{"formula": "monoclinic Ni3CaP2", "sg": "C2/m", "xc": "r²SCAN", "CIELAB lightness": 74, "CIELAB a*": 1, "CIELAB b*": 7, "chroma C*": 7}
{"formula": "YPd2Pt3", "sg": "P6/mmm", "xc": "r²SCAN", "CIELAB lightness": 83, "CIELAB a*": 0.00, "CIELAB b*": 3, "chroma C*": 3}
{"formula": "tetragonal Zn4Au2Sr", "sg": "P4_2/mnm", "xc": "r²SCAN", "CIELAB lightness": 85, "CIELAB a*": 0.00, "CIELAB b*": 2, "chroma C*": 2}
{"formula": "tetragonal AlGa4Zn3Y2", "sg": "P-4m2", "xc": "r²SCAN", "CIELAB lightness": 81, "CIELAB a*": -3, "CIELAB b*": 2, "chroma C*": 4}
{"formula": "trigonal GaPtPdLa", "sg": "P-3m1", "xc": "r²SCAN", "CIELAB lightness": 71, "CIELAB a*": 7, "CIELAB b*": -1, "chroma C*": 7}
{"formula": "monoclinic SnPdSe4", "sg": "P2/m", "xc": "r2SCAN+rVV10", "CIELAB lightness": 77, "CIELAB a*": 0.00, "CIELAB b*": 6, "chroma C*": 6}
{"formula": "orthorhombic Bi4In4Sr3", "sg": "Immm", "xc": "r2SCAN+rVV10", "CIELAB lightness": 78, "CIELAB a*": 1, "CIELAB b*": -3, "chroma C*": 3}
{"formula": "PrGa6", "sg": "P4/nbm", "xc": "r²SCAN", "CIELAB lightness": 83, "CIELAB a*": 1, "CIELAB b*": 0.00, "chroma C*": 1}
{"formula": "hexagonal Sn3PtRh2Y3", "sg": "P-62m", "xc": "r²SCAN", "CIELAB lightness": 76, "CIELAB a*": -1, "CIELAB b*": 3, "chroma C*": 3}
{"formula": "Y5BiSb4", "sg": "Immm", "xc": "r2SCAN+rVV10", "CIELAB lightness": 69, "CIELAB a*": 0.00, "CIELAB b*": 0.00, "chroma C*": 1}
{"formula": "CaNiRhAs2", "sg": "P4/nmm", "xc": "r²SCAN", "CIELAB lightness": 78, "CIELAB a*": -2, "CIELAB b*": 13, "chroma C*": 13}
{"formula": "orthorhombic W3O8", "sg": "Cmmm", "xc": "r2SCAN+U", "CIELAB lightness": 38, "CIELAB a*": 8, "CIELAB b*": -15, "chroma C*": 17}
{"formula": "orthorhombic Sn2InMg2", "sg": "Cmmm", "xc": "r²SCAN", "CIELAB lightness": 87, "CIELAB a*": -6, "CIELAB b*": -5, "chroma C*": 8}
{"formula": "rhombohedral ZnPdCaSr", "sg": "R3m", "xc": "r2SCAN+rVV10", "CIELAB lightness": 84, "CIELAB a*": -2, "CIELAB b*": 11, "chroma C*": 12}
{"formula": "orthorhombic CaSrBa2", "sg": "Pmmm", "xc": "r²SCAN", "CIELAB lightness": 80, "CIELAB a*": -2, "CIELAB b*": 6, "chroma C*": 6}
{"formula": "tetragonal RhRuYSi2", "sg": "I-4m2", "xc": "r²SCAN", "CIELAB lightness": 77, "CIELAB a*": -5, "CIELAB b*": 11, "chroma C*": 12}
{"formula": "orthorhombic Pd5SrSb2", "sg": "Immm", "xc": "r²SCAN", "CIELAB lightness": 77, "CIELAB a*": -1, "CIELAB b*": 8, "chroma C*": 8}
{"formula": "orthorhombic Ga4AuPtSc2", "sg": "Amm2", "xc": "r²SCAN", "CIELAB lightness": 79, "CIELAB a*": 0.00, "CIELAB b*": 2, "chroma C*": 2}
{"formula": "YAuIn", "sg": "P-62m", "xc": "r²SCAN", "CIELAB lightness": 78, "CIELAB a*": 4, "CIELAB b*": 5, "chroma C*": 7}
{"formula": "tetragonal CoMo4Nb5", "sg": "P4/mmm", "xc": "r²SCAN", "CIELAB lightness": 80, "CIELAB a*": 2, "CIELAB b*": 1, "chroma C*": 2}
{"formula": "tetragonal Sn3Pt4CaBa2", "sg": "P-4m2", "xc": "r²SCAN", "CIELAB lightness": 75, "CIELAB a*": 6, "CIELAB b*": 16, "chroma C*": 17}
{"formula": "Zr2Fe2Rh2GaAl", "sg": "P-4m2", "xc": "r²SCAN", "CIELAB lightness": 73, "CIELAB a*": 0.00, "CIELAB b*": -3, "chroma C*": 3}
{"formula": "orthorhombic GaIr5Hf2", "sg": "Pbam", "xc": "r²SCAN", "CIELAB lightness": 76, "CIELAB a*": -1, "CIELAB b*": -2, "chroma C*": 3}
{"formula": "tetragonal Ga4AgPt3Y2", "sg": "P-4m2", "xc": "r²SCAN", "CIELAB lightness": 79, "CIELAB a*": 5, "CIELAB b*": 8, "chroma C*": 9}